Relaxed structures from a DFT study of Hf on Au's site at the 1/2⟨110⟩ edge dislocation in Au (Fm-3m)

They can include metastable forms and reference structures, such as a clean host or a free molecule. Learned potentials proposed many of the starting structures, and made any amorphous part.

The defect in the dipole's cell (Au743Hf), relaxed in PBEsol with the first 502 atoms held:
744
Lattice="45.2454 0 0 0.075 28.1256 2.5003 0 0 10.0012" pbc="T T T"
Au 23.876 1.319 0.722
Au 17.816 1.442 0.676
Au 20.855 1.407 0.688
Au 36.059 7.801 0.727
Au 38.954 7.782 0.73
Au 41.85 7.791 0.73
Au 44.748 7.834 0.726
Au 2.397 7.917 0.72
Au 30.279 7.947 0.721
Au 33.164 7.853 0.723
Au 5.265 8.04 0.729
Au 27.429 8.082 0.746
Au 32.926 0.916 0.844
Au 29.917 1.037 0.81
Au 26.898 1.184 0.766
Au 8.085 8.195 0.786
Au 24.631 8.24 0.828
Au 35.927 0.839 0.863
Au 38.932 0.809 0.869
Au 41.935 0.827 0.868
Au 44.934 0.892 0.854
Au 10.857 8.327 0.906
Au 21.872 8.342 0.965
Au 19.122 8.338 1.106
Au 13.607 8.359 1.054
Au 16.362 8.323 1.15
Au 13.216 3.692 1.431
Au 16.287 3.703 1.404
Au 19.368 3.695 1.414
Au 7.133 3.493 1.539
Au 25.469 3.533 1.517
Au 10.166 3.622 1.484
Au 22.427 3.647 1.46
Au 37.453 3.122 1.637
Au 40.42 3.116 1.639
Au 1.121 3.234 1.616
Au 34.482 3.171 1.627
Au 43.388 3.154 1.634
Au 31.498 3.261 1.604
Au 4.117 3.352 1.584
Au 28.494 3.389 1.567
Au 40.397 10.148 1.553
Au 0.866 10.234 1.57
Au 34.683 10.187 1.561
Au 37.539 10.153 1.553
Au 43.256 10.17 1.56
Au 31.834 10.263 1.575
Au 29.002 10.393 1.602
Au 26.188 10.561 1.65
Au 31.97 17.425 1.588
Au 23.378 10.706 1.72
Au 29.161 17.584 1.653
Au 26.344 17.747 1.695
Au 20.657 17.926 1.733
Au 23.508 17.863 1.718
Au 17.758 10.766 1.849
Au 20.563 10.766 1.799
Au 14.734 5.961 2.128
Au 17.836 5.956 2.11
Au 38.998 19.779 2.141
Au 11.62 5.932 2.216
Au 20.948 5.943 2.174
Au 41.756 19.746 2.212
Au 36.24 19.755 2.214
Au 27.104 5.74 2.337
Au 8.536 5.837 2.303
Au 24.056 5.868 2.272
Au 38.944 5.437 2.425
Au 33.065 5.519 2.405
Au 36.009 5.46 2.419
Au 41.877 5.451 2.424
Au 44.818 5.5 2.414
Au 2.53 5.586 2.391
Au 30.101 5.614 2.378
Au 5.511 5.705 2.356
Au 36.143 12.547 2.391
Au 38.978 12.531 2.381
Au 41.815 12.536 2.389
Au 33.307 12.6 2.413
Au 44.653 12.575 2.41
Au 30.476 12.711 2.441
Au 33.491 19.775 2.359
Au 22.379 27.209 2.439
Au 19.377 27.273 2.427
Au 27.656 12.873 2.475
Au 24.837 13.035 2.514
Au 30.725 19.9 2.486
Au 28.402 26.956 2.511
Au 25.385 27.099 2.469
Au 22.01 13.134 2.558
Au 19.182 13.169 2.596
Au 27.915 20.058 2.553
Au 25.055 20.183 2.568
Au 22.166 20.265 2.566
Au 34.444 26.711 2.595
Au 37.478 26.663 2.615
Au 40.525 26.657 2.618
Au 43.558 26.692 2.604
Au 31.423 26.814 2.557
Au 25.387 1.255 3.243
Au 16.292 1.444 3.176
Au 19.338 1.43 3.18
Au 22.366 1.37 3.203
Au 34.611 7.822 3.225
Au 37.507 7.788 3.229
Au 40.402 7.783 3.231
Au 43.299 7.808 3.229
Au 0.952 7.87 3.223
Au 31.719 7.895 3.221
Au 3.836 7.973 3.221
Au 28.848 8.009 3.228
Au 6.682 8.115 3.25
Au 37.576 14.929 3.191
Au 40.396 14.923 3.191
Au 43.222 14.935 3.221
Au 34.75 14.954 3.222
Au 1.189 0.941 3.341
Au 31.423 0.972 3.329
Au 28.408 1.109 3.289
Au 26.023 8.162 3.279
Au 9.475 8.27 3.34
Au 31.921 15.035 3.265
Au 29.1 15.185 3.305
Au 26.282 15.355 3.34
Au 37.429 0.818 3.367
Au 40.434 0.812 3.369
Au 34.427 0.872 3.356
Au 43.435 0.854 3.363
Au 23.248 8.304 3.393
Au 20.619 15.545 3.396
Au 23.454 15.48 3.37
Au 26.699 22.46 3.42
Au 20.78 22.63 3.375
Au 23.728 22.563 3.391
Au 12.233 8.358 3.48
Au 20.498 8.352 3.541
Au 32.772 22.21 3.542
Au 29.707 22.328 3.465
Au 14.983 8.34 3.616
Au 17.743 8.322 3.647
Au 35.89 22.15 3.642
Au 38.996 22.143 3.688
Au 42.1 22.137 3.65
Au 14.748 3.701 3.913
Au 17.829 3.701 3.905
Au 20.9 3.68 3.934
Au 38.993 17.333 3.942
Au 26.984 3.461 4.044
Au 23.95 3.597 3.988
Au 11.689 3.666 3.956
Au 36.191 17.332 3.975
Au 41.794 17.321 3.974
Au 33.377 17.372 4.049
Au 35.969 3.141 4.133
Au 38.937 3.113 4.139
Au 41.903 3.13 4.138
Au 32.992 3.211 4.118
Au 44.876 3.189 4.128
Au 2.616 3.289 4.102
Au 29.999 3.321 4.088
Au 5.622 3.421 4.063
Au 38.968 10.148 4.053
Au 33.257 10.219 4.068
Au 36.11 10.166 4.057
Au 41.827 10.155 4.056
Au 44.685 10.196 4.064
Au 2.288 10.285 4.078
Au 30.415 10.321 4.086
Au 27.593 10.475 4.123
Au 30.565 17.499 4.123
Au 24.784 10.642 4.183
Au 27.755 17.67 4.177
Au 24.928 17.812 4.209
Au 22.084 17.901 4.227
Au 28.315 24.678 4.233
Au 25.305 24.813 4.193
Au 22.317 24.912 4.167
Au 21.971 10.748 4.261
Au 19.159 10.769 4.331
Au 34.391 24.435 4.345
Au 31.345 24.536 4.287
Au 16.359 10.767 4.351
Au 37.457 24.402 4.385
Au 40.539 24.396 4.389
Au 43.604 24.415 4.355
Au 16.286 5.958 4.608
Au 19.389 5.955 4.633
Au 22.508 5.913 4.725
Au 13.179 5.955 4.667
Au 37.617 19.772 4.662
Au 40.378 19.768 4.66
Au 7.017 5.772 4.833
Au 25.588 5.808 4.809
Au 10.07 5.893 4.764
Au 34.866 19.752 4.785
Au 37.477 5.444 4.924
Au 40.41 5.44 4.926
Au 1.049 5.539 4.904
Au 34.539 5.485 4.914
Au 43.346 5.471 4.921
Au 4.016 5.642 4.875
Au 31.586 5.562 4.893
Au 28.608 5.674 4.86
Au 37.561 12.536 4.884
Au 40.396 12.53 4.883
Au 43.234 12.549 4.899
Au 31.89 12.647 4.927
Au 34.725 12.567 4.901
Au 32.112 19.827 4.929
Au 20.878 27.247 4.931
Au 29.065 12.788 4.957
Au 26.247 12.959 4.994
Au 23.424 13.094 5.036
Au 29.327 19.981 5.028
Au 29.913 26.883 5.034
Au 26.892 27.03 4.989
Au 23.88 27.16 4.952
Au 20.595 13.158 5.079
Au 26.49 20.126 5.065
Au 23.612 20.23 5.068
Au 20.719 20.291 5.065
Au 35.959 26.681 5.108
Au 39.002 26.655 5.119
Au 42.045 26.668 5.114
Au 32.934 26.756 5.078
Au 23.876 1.319 5.722
Au 17.816 1.442 5.676
Au 20.855 1.407 5.689
Au 36.059 7.801 5.728
Au 38.954 7.782 5.73
Au 41.85 7.791 5.731
Au 44.748 7.834 5.727
Au 2.397 7.917 5.721
Au 30.279 7.947 5.722
Au 33.164 7.853 5.723
Au 5.265 8.04 5.729
Au 27.429 8.082 5.746
Au 36.164 14.937 5.704
Au 38.986 14.925 5.687
Au 41.808 14.925 5.704
Au 33.335 14.985 5.743
Au 32.926 0.916 5.845
Au 29.917 1.037 5.81
Au 26.898 1.184 5.767
Au 8.085 8.195 5.787
Au 24.631 8.24 5.829
Au 30.51 15.104 5.785
Au 27.692 15.272 5.823
Au 35.927 0.839 5.863
Au 38.932 0.809 5.869
Au 41.935 0.827 5.868
Au 44.934 0.892 5.855
Au 10.857 8.327 5.907
Au 24.869 15.425 5.856
Au 22.037 15.52 5.884
Au 28.197 22.396 5.94
Au 25.21 22.516 5.904
Au 22.252 22.601 5.881
Au 21.872 8.342 5.966
Au 31.232 22.263 5.999
Au 19.122 8.338 6.106
Au 13.607 8.359 6.054
Au 34.329 22.172 6.093
Au 16.362 8.323 6.15
Au 37.445 22.144 6.176
Au 40.547 22.138 6.18
Au 13.216 3.692 6.431
Au 16.287 3.703 6.404
Au 19.368 3.695 6.415
Au 7.133 3.493 6.54
Au 25.469 3.533 6.517
Au 10.166 3.622 6.485
Au 22.427 3.648 6.46
Au 34.785 17.342 6.51
Au 37.594 17.333 6.451
Au 40.392 17.327 6.451
Au 37.453 3.122 6.637
Au 40.42 3.116 6.64
Au 1.121 3.234 6.617
Au 34.482 3.171 6.628
Au 43.388 3.154 6.635
Au 31.498 3.261 6.605
Au 4.117 3.352 6.585
Au 28.494 3.389 6.568
Au 40.397 10.148 6.554
Au 0.866 10.234 6.57
Au 34.683 10.187 6.562
Au 37.539 10.153 6.554
Au 43.256 10.17 6.56
Au 31.834 10.263 6.576
Au 29.002 10.393 6.602
Au 26.188 10.561 6.65
Au 31.97 17.425 6.588
Au 23.378 10.706 6.721
Au 29.161 17.584 6.653
Au 26.344 17.747 6.696
Au 20.657 17.926 6.733
Au 23.508 17.863 6.719
Au 26.807 24.749 6.711
Au 20.829 24.947 6.661
Au 23.809 24.867 6.678
Au 17.758 10.766 6.85
Au 20.563 10.766 6.8
Au 32.866 24.478 6.816
Au 29.828 24.605 6.759
Au 35.921 24.412 6.869
Au 38.999 24.397 6.892
Au 42.075 24.399 6.876
Au 14.734 5.961 7.129
Au 17.836 5.956 7.11
Au 38.998 19.779 7.141
Au 11.62 5.933 7.217
Au 20.948 5.943 7.175
Au 41.756 19.746 7.212
Au 36.24 19.755 7.215
Au 27.104 5.74 7.338
Au 8.536 5.837 7.304
Au 24.056 5.868 7.272
Au 38.944 5.437 7.426
Au 33.065 5.519 7.405
Au 36.009 5.46 7.42
Au 41.877 5.451 7.425
Au 44.818 5.5 7.414
Au 2.53 5.586 7.392
Au 30.101 5.614 7.378
Au 5.511 5.705 7.356
Au 36.143 12.547 7.391
Au 38.978 12.531 7.381
Au 41.815 12.536 7.39
Au 33.307 12.6 7.414
Au 44.653 12.575 7.411
Au 30.476 12.711 7.442
Au 33.491 19.775 7.36
Au 22.379 27.209 7.44
Au 19.377 27.273 7.427
Au 27.656 12.873 7.475
Au 24.837 13.035 7.515
Au 30.725 19.9 7.486
Au 28.402 26.956 7.511
Au 25.385 27.099 7.47
Au 22.01 13.134 7.559
Au 19.182 13.169 7.597
Au 27.915 20.058 7.553
Au 25.055 20.183 7.569
Au 22.166 20.265 7.567
Au 34.444 26.711 7.596
Au 37.478 26.663 7.616
Au 40.525 26.657 7.619
Au 43.558 26.692 7.604
Au 31.423 26.814 7.557
Au 25.387 1.255 8.244
Au 16.292 1.444 8.177
Au 19.338 1.43 8.18
Au 22.366 1.37 8.203
Au 34.611 7.822 8.226
Au 37.507 7.788 8.23
Au 40.402 7.783 8.231
Au 43.299 7.808 8.229
Au 0.952 7.87 8.224
Au 31.719 7.895 8.221
Au 3.836 7.973 8.222
Au 28.848 8.009 8.229
Au 37.576 14.929 8.192
Au 40.396 14.923 8.192
Au 43.222 14.935 8.222
Au 34.75 14.954 8.223
Au 1.189 0.941 8.341
Au 31.423 0.972 8.329
Au 28.408 1.109 8.289
Au 6.682 8.115 8.25
Au 26.023 8.162 8.279
Au 9.475 8.27 8.34
Au 31.921 15.035 8.265
Au 29.1 15.185 8.305
Au 26.282 15.355 8.34
Au 37.429 0.818 8.367
Au 40.434 0.812 8.37
Au 34.427 0.872 8.356
Au 43.435 0.854 8.364
Au 23.248 8.304 8.393
Au 20.619 15.545 8.397
Au 23.454 15.48 8.37
Au 26.699 22.46 8.421
Au 20.78 22.63 8.375
Au 23.728 22.563 8.391
Au 12.233 8.358 8.481
Au 20.498 8.352 8.541
Au 32.772 22.21 8.542
Au 29.707 22.328 8.466
Au 14.983 8.34 8.616
Au 17.743 8.322 8.647
Au 35.89 22.15 8.642
Au 38.996 22.143 8.689
Au 42.1 22.137 8.651
Au 14.749 3.701 8.913
Au 17.829 3.701 8.905
Au 20.9 3.68 8.934
Au 38.993 17.333 8.942
Au 26.984 3.461 9.044
Au 23.95 3.597 8.989
Au 11.689 3.666 8.957
Au 36.191 17.332 8.975
Au 41.794 17.321 8.975
Au 35.969 3.141 9.134
Au 38.937 3.113 9.139
Au 41.903 3.13 9.139
Au 32.992 3.211 9.118
Au 44.876 3.189 9.128
Au 2.616 3.289 9.102
Au 29.999 3.321 9.088
Au 5.622 3.421 9.064
Au 38.968 10.148 9.053
Au 33.257 10.219 9.068
Au 36.11 10.166 9.057
Au 41.827 10.155 9.056
Au 44.685 10.196 9.065
Au 2.288 10.285 9.078
Au 30.415 10.321 9.087
Au 27.593 10.475 9.123
Au 33.377 17.372 9.05
Au 30.565 17.499 9.123
Au 24.784 10.642 9.183
Au 27.755 17.67 9.177
Au 24.928 17.812 9.209
Au 22.084 17.901 9.227
Au 28.315 24.678 9.234
Au 25.305 24.813 9.193
Au 22.317 24.912 9.168
Au 21.971 10.748 9.261
Au 19.159 10.769 9.332
Au 34.391 24.435 9.345
Au 31.345 24.536 9.287
Au 16.359 10.767 9.352
Au 37.457 24.402 9.386
Au 40.539 24.396 9.389
Au 43.604 24.415 9.355
Au 16.286 5.958 9.609
Au 19.389 5.955 9.633
Au 22.508 5.913 9.726
Au 13.179 5.955 9.667
Au 37.617 19.772 9.662
Au 40.378 19.768 9.66
Au 7.017 5.772 9.833
Au 25.588 5.808 9.81
Au 10.07 5.893 9.765
Au 34.866 19.752 9.786
Au 37.477 5.444 9.924
Au 40.41 5.44 9.926
Au 1.049 5.539 9.905
Au 34.539 5.485 9.914
Au 43.346 5.471 9.921
Au 4.016 5.642 9.875
Au 31.586 5.562 9.893
Au 28.608 5.674 9.86
Au 37.561 12.536 9.884
Au 40.396 12.53 9.884
Au 43.234 12.549 9.9
Au 31.89 12.647 9.928
Au 34.725 12.567 9.902
Au 32.112 19.827 9.929
Au 20.878 27.247 9.932
Au 29.065 12.788 9.958
Au 26.247 12.959 9.995
Au 23.424 13.094 10.037
Au 29.327 19.981 10.028
Au 29.913 26.883 10.034
Au 26.892 27.03 9.989
Au 23.88 27.16 9.953
Au 20.595 13.158 10.08
Au 26.49 20.126 10.065
Au 23.612 20.23 10.069
Au 20.719 20.291 10.066
Au 35.959 26.681 10.109
Au 39.002 26.655 10.119
Au 42.045 26.668 10.114
Au 32.934 26.756 10.078
Au 36.164 14.937 10.705
Au 38.986 14.925 10.688
Au 41.808 14.925 10.704
Au 33.335 14.985 10.744
Au 30.51 15.104 10.786
Au 27.692 15.272 10.824
Au 24.869 15.425 10.856
Au 22.037 15.52 10.884
Au 28.197 22.396 10.941
Au 25.21 22.516 10.904
Au 22.252 22.601 10.882
Au 31.232 22.263 10.999
Au 34.329 22.172 11.094
Au 37.445 22.144 11.176
Au 40.547 22.138 11.18
Au 34.785 17.342 11.511
Au 37.594 17.333 11.451
Au 40.392 17.327 11.451
Au 26.807 24.749 11.712
Au 20.829 24.947 11.661
Au 23.809 24.867 11.679
Au 32.866 24.478 11.817
Au 29.828 24.605 11.759
Au 35.921 24.412 11.87
Au 38.999 24.397 11.892
Au 42.075 24.399 11.877
Au 8.725 1.291 0.733
Au 11.74 1.39 0.699
Au 14.774 1.442 0.682
Au 2.688 1.006 0.825
Au 5.707 1.144 0.782
Au 3.705 10.349 1.589
Au 6.524 10.511 1.628
Au 0.767 17.393 1.59
Au 9.333 10.67 1.692
Au 3.577 17.544 1.656
Au 6.384 17.692 1.708
Au 9.23 17.846 1.716
Au 12.098 17.902 1.743
Au 14.945 17.947 1.741
Au 17.802 17.949 1.741
Au 12.147 10.765 1.77
Au 14.959 10.773 1.836
Au 2.243 12.673 2.435
Au 44.506 19.751 2.359
Au 10.371 27.181 2.449
Au 13.378 27.27 2.435
Au 16.372 27.289 2.427
Au 5.064 12.825 2.465
Au 7.882 12.994 2.505
Au 10.706 13.116 2.546
Au 2.022 19.864 2.495
Au 4.342 26.925 2.528
Au 7.366 27.06 2.483
Au 13.537 13.168 2.585
Au 16.36 13.175 2.607
Au 4.828 20.02 2.55
Au 7.701 20.152 2.564
Au 10.572 20.247 2.561
Au 13.485 20.299 2.556
Au 16.378 20.318 2.569
Au 19.271 20.307 2.565
Au 1.33 26.781 2.571
Au 10.232 1.343 3.22
Au 13.253 1.421 3.188
Au 4.197 1.072 3.305
Au 7.216 1.216 3.263
Au 0.807 15.003 3.263
Au 3.632 15.144 3.304
Au 6.45 15.308 3.345
Au 9.273 15.444 3.38
Au 12.106 15.532 3.396
Au 14.944 15.567 3.41
Au 17.782 15.566 3.412
Au 6.049 22.423 3.43
Au 9.018 22.547 3.42
Au 11.973 22.613 3.379
Au 14.915 22.655 3.372
Au 17.845 22.661 3.37
Au 3.034 22.292 3.479
Au 45.213 22.182 3.558
Au 8.648 3.564 4.012
Au 5.117 10.426 4.105
Au 44.607 17.345 4.051
Au 2.175 17.46 4.126
Au 7.928 10.596 4.157
Au 10.74 10.729 4.229
Au 4.984 17.631 4.186
Au 7.808 17.782 4.211
Au 10.656 17.886 4.227
Au 13.513 17.937 4.243
Au 19.229 17.941 4.239
Au 16.372 17.951 4.242
Au 4.433 24.64 4.245
Au 7.442 24.78 4.206
Au 10.437 24.89 4.175
Au 13.41 24.957 4.16
Au 16.377 24.986 4.158
Au 19.344 24.971 4.157
Au 13.555 10.775 4.308
Au 1.404 24.503 4.302
Au 43.131 19.734 4.783
Au 0.826 12.616 4.922
Au 3.655 12.745 4.948
Au 0.637 19.795 4.932
Au 11.872 27.231 4.937
Au 14.87 27.279 4.929
Au 17.875 27.287 4.926
Au 6.472 12.909 4.986
Au 9.292 13.053 5.031
Au 3.422 19.941 5.034
Au 2.841 26.845 5.049
Au 5.858 26.994 5.004
Au 8.871 27.136 4.957
Au 12.122 13.147 5.067
Au 14.95 13.176 5.099
Au 17.771 13.172 5.106
Au 6.245 20.091 5.074
Au 9.133 20.203 5.078
Au 12.042 20.277 5.07
Au 14.927 20.311 5.066
Au 17.825 20.316 5.065
Au 45.068 26.73 5.089
Au 8.725 1.286 5.739
Au 11.74 1.388 5.701
Au 14.77 1.437 5.68
Au 44.638 14.959 5.743
Au 2.692 1.003 5.824
Au 5.708 1.142 5.784
Au 2.22 15.064 5.783
Au 5.038 15.228 5.825
Au 7.857 15.387 5.858
Au 10.692 15.499 5.883
Au 13.529 15.556 5.904
Au 16.366 15.568 5.912
Au 19.201 15.558 5.907
Au 4.548 22.356 5.949
Au 7.536 22.481 5.923
Au 10.502 22.575 5.894
Au 13.445 22.636 5.87
Au 19.312 22.65 5.871
Au 16.379 22.662 5.871
Au 1.512 22.23 6.014
Au 43.658 22.15 6.106
Au 43.2 17.323 6.511
Au 3.705 10.348 6.588
Au 6.525 10.508 6.629
Au 0.77 17.391 6.59
Au 9.333 10.666 6.695
Au 3.577 17.541 6.658
Au 6.394 17.711 6.701
Au 9.23 17.821 6.709
Au 12.082 17.915 6.737
Au 14.944 17.946 6.742
Au 17.801 17.948 6.742
Au 5.943 24.714 6.722
Au 8.943 24.843 6.678
Au 11.921 24.931 6.663
Au 14.891 24.975 6.659
Au 17.86 24.983 6.657
Au 12.147 10.762 6.771
Au 14.961 10.769 6.835
Au 45.13 24.451 6.828
Au 2.925 24.567 6.773
Au 2.241 12.673 7.435
Au 44.505 19.749 7.361
Au 13.369 27.26 7.432
Au 16.372 27.289 7.426
Au 5.061 12.818 7.464
Au 7.882 12.993 7.505
Au 10.707 13.116 7.546
Au 2.023 19.862 7.488
Au 4.351 26.918 7.527
Au 7.369 27.06 7.483
Au 10.37 27.18 7.45
Au 13.542 13.157 7.584
Au 16.361 13.175 7.607
Au 4.826 20.019 7.573
Au 7.697 20.152 7.59
Au 10.572 20.244 7.585
Au 13.486 20.297 7.58
Au 16.378 20.316 7.561
Au 19.271 20.306 7.565
Au 1.332 26.781 7.569
Au 10.232 1.343 8.22
Au 13.252 1.419 8.187
Au 4.199 1.07 8.304
Au 7.217 1.216 8.262
Au 0.808 15.003 8.265
Au 3.629 15.142 8.305
Au 6.444 15.302 8.339
Au 9.274 15.45 8.374
Au 12.114 15.525 8.391
Au 14.947 15.565 8.41
Au 17.782 15.567 8.413
Au 6.022 22.436 8.43
Au 9.024 22.521 8.414
Au 11.992 22.626 8.372
Au 14.915 22.654 8.373
Au 17.846 22.659 8.37
Au 3.034 22.292 8.482
Au 45.216 22.182 8.553
Au 8.648 3.566 9.01
Au 5.117 10.425 9.107
Au 44.609 17.345 9.05
Au 2.175 17.462 9.129
Au 7.928 10.597 9.158
Au 10.739 10.73 9.231
Au 4.985 17.629 9.181
Au 7.813 17.789 9.215
Au 10.649 17.894 9.234
Au 13.511 17.935 9.238
Au 19.228 17.94 9.238
Au 16.371 17.951 9.244
Au 7.447 24.773 9.203
Au 10.434 24.882 9.177
Au 13.411 24.961 9.164
Au 16.378 24.986 9.155
Au 19.344 24.971 9.158
Au 13.555 10.776 9.309
Au 1.403 24.504 9.3
Au 4.429 24.645 9.253
Au 43.123 19.733 9.784
Au 0.826 12.616 9.923
Au 3.654 12.743 9.95
Au 0.626 19.795 9.929
Au 11.869 27.225 9.94
Au 14.872 27.282 9.928
Au 17.875 27.288 9.926
Au 6.473 12.911 9.985
Au 9.293 13.061 10.027
Au 3.401 19.945 10.037
Au 2.838 26.848 10.049
Au 5.862 26.988 10.006
Au 8.871 27.127 9.964
Au 12.121 13.151 10.067
Au 14.951 13.173 10.1
Au 17.771 13.173 10.107
Au 6.268 20.089 10.074
Hf 9.135 20.191 10.075
Au 12.016 20.279 10.07
Au 14.948 20.312 10.067
Au 17.833 20.316 10.065
Au 45.067 26.729 10.089
Au 44.638 14.959 10.743
Au 2.22 15.065 10.787
Au 5.039 15.226 10.822
Au 7.861 15.389 10.858
Au 10.689 15.503 10.884
Au 13.529 15.552 10.901
Au 16.365 15.567 10.916
Au 19.201 15.559 10.907
Au 7.555 22.468 10.908
Au 10.491 22.566 10.89
Au 13.444 22.639 10.878
Au 16.379 22.662 10.87
Au 19.311 22.651 10.873
Au 1.506 22.228 11.013
Au 4.547 22.36 10.958
Au 43.658 22.15 11.105
Au 43.199 17.323 11.511
Au 5.936 24.716 11.729
Au 8.942 24.837 11.688
Au 11.931 24.939 11.672
Au 14.894 24.978 11.659
Au 17.859 24.984 11.657
Au 45.129 24.45 11.829
Au 2.918 24.569 11.774
